Calculated properties

Formula; Space group; System; expt.; Method; Remark; Result
Mo4SSe7; Cm; at 3 GPa; -; PBE+D3(BJ); -; hole effective mass m_h* harmonically averaged over directions 0.807 m_0
Al4Te2SeS; #6; -; -; DFT-PBE; -; hole effective mass m_h* harmonically averaged over directions 1.377 m_0
H2CdSiO4; Pm; -; -; DFT (LDA); -; hole effective mass m_h* harmonically averaged over directions 1.208 m_0
BaCaF2Cl2; #99; -; -; PW91; -; hole effective mass m_h* harmonically averaged over directions 1.439 m_0
Pb4SSe3; Pmm2; -; -; vdW-DF-C09; doubtful; "hole effective mass m_h* harmonically averaged over directions 0.116 m_0; arithmetic mean of the Voigt and Reuss shear moduli 30.91 GPa; Young's modulus (Voigt–Reuss–Hill average) 78.75 GPa; Poisson's ratio from the Hill-averaged bulk and shear moduli 0.274"
OsSnO; #31; +1.2% biaxial strain in the (001) plane; -; DFT-PBEsol; doubtful: the gap is so narrow that the bands may be inverted; hole effective mass m_h* harmonically averaged over directions 2.528 m_0
defect chalcopyrite CdGa2Se4; I-4; -3% biaxial strain in the (001) plane, other dimensions held; -; DFT-PBEsol; -; "hole effective mass m_h* harmonically averaged over directions 0.242 m_0; elastic strain energy 12.73 meV/atom; mean in-plane stress σ_∥ (positive = tensile) -2.697 GPa"
Mo3WS8; #25; +1.6% biaxial strain in the (010) plane, other dimensions held; -; rev-vdW-DF2; -; hole effective mass m_h* harmonically averaged over directions 0.642 m_0
AlB5As6; P-62m; -; -; PBE+D3(BJ); doubtful: the gap is so narrow that the bands may be inverted; hole effective mass m_h* harmonically averaged over directions 0.368 m_0
Pb3SnTi2O9; #8; +0.5% uniaxial strain along [010]; -; LDA+U; doubtful: the cell may not be fully relaxed; hole effective mass m_h* harmonically averaged over directions 0.584 m_0
KLaHf2O6; #25; -; -; DFT-PBE; doubtful; hole effective mass m_h* harmonically averaged over directions 2.086 m_0
Pb4SSeTe2; #25; +0.8% biaxial strain in the (001) plane; -; DFT-PBEsol; doubtful: the gap is so narrow that the bands may be inverted; hole effective mass m_h* harmonically averaged over directions 0.101 m_0
rutile titania; -; -; TiO2 (anatase, I41/amd): hole mass 0.8 m_e (298 K); DFT-PBE; -; hole effective mass m_h* harmonically averaged over directions 2.899 m_0
In2SiF6; #225; -; -; SCAN; doubtful; hole effective mass m_h* harmonically averaged over directions 2.110 m_0
Cd5S3Se2; #160; -; -; DFT-PBEsol; -; hole effective mass m_h* harmonically averaged over directions 0.232 m_0
Pb2ZrSnO6; #25; -; -; DFT-PBEsol; -; hole effective mass m_h* harmonically averaged over directions 0.617 m_0